compound	case	method	remark	result
clean NiSi(010) (Pnma setting, b the shortest axis)	As atom (in AsH; bonded to H, and to Si and 2 Ni of the surface) of reacted AsH3 (split into AsH (on Ni and Si) and 2 × H (on Si)), coverage 0.89 per nm²	r²SCAN ΔSCF on r²SCAN+rVV10 geometries	not checked against measurements; the thin slab distorts; the surface is metastable, as it has a lower form; other products may be lower	core-level As 3d5/2 binding-energy shift (relative to As bonded to 3 H in gaseous AsH3, after adding the adsorbate-free surface's work function) -3.32 eV; initial-state part of the As 3d5/2 shift (relative to As bonded to 3 H in gaseous AsH3, after adding the adsorbate-free surface's work function) 0.70 eV; final-state (screening) part of the As 3d5/2 shift (relative to As bonded to 3 H in gaseous AsH3, after adding the adsorbate-free surface's work function) -4.02 eV
bare (110) face of GaAs	surface As atom (bonded to 3 Ga, and to Zn of the adsorbate; 0.2 Å below the adsorbate-free surface's top heavy atom) beside reacted ZnEt2 (split into C2H5Zn (on As) and C2H5 (on Ga)), coverage 0.74 per nm²	r²SCAN ΔSCF on r²SCAN+rVV10 geometries	its lab check passed, but had no case like this; other products may be lower	core-level As 3d5/2 binding-energy shift (relative to the substrate's own line) 0.08 eV; initial-state part of the As 3d5/2 shift (relative to the substrate's own line) -0.11 eV; final-state (screening) part of the As 3d5/2 shift (relative to the substrate's own line) 0.19 eV